At the scalar-relativistic r²SCAN level, a pair of neutral Rh and Ta atoms in vacuum (lowest state found, φ defined by V(r) = (Z_1Z_2e²/4πε_0r)φ(r)) (remark: not checked against measurements) shows a screening function φ(0.35 Å) of 0.0805, a screening function φ(0.4 Å) of 0.0629, a screening function φ(0.45 Å) of 0.0491, a screening function φ(0.5 Å) of 0.0383, a screening function φ(0.6 Å) of 0.0245 and a screening function φ(0.7 Å) of 0.0162.